According to r2SCAN+rVV10, Ag(001) on a ZnO(112̄0) substrate (remark: this method failed a lab check: a work of adhesion's change between two substrates) has an ideal work of separation of 1.08 J/m^2, a work of adhesion Wad (at most 2γ_metal) of 1.08 J/m^2 and a contact angle of 99 °.